According to r²SCAN, BaLa₂SnO₆ (R3) (uniaxial ε_[0001] = +3%, ε_⊥ = 0) has a mean nearest-neighbour distance of 2.217 Å, a minimum distance from O to its nearest neighbors of 2.104 Å and a maximum distance from O to its first-shell neighbors of 2.549 Å.
At the r²SCAN level, Pb2HfO4 (P42/mbc) (on the lattice of Sn2HfO4) shows a mean nearest-neighbour distance of 2.114 Å and an average distance from the Pb site to its 3 nearest neighbors of 2.231 Å.
According to r²SCAN, CuScS₂ (I4̄2d) ([001]–[110] shear strain: +2.25%) has a mean nearest-neighbour distance of 2.351 Å, a minimum distance from Cu to its nearest neighbors of 2.318 Å and a maximum distance from Cu to its first-shell neighbors of 2.327 Å.
At the r²SCAN level, BaSnF₄ (Amm2) (fixed BaGeF₄ cell) shows a mean nearest-neighbour distance of 2.268 Å and an average distance from the Sn site to its 4 nearest neighbors of 2.191 Å.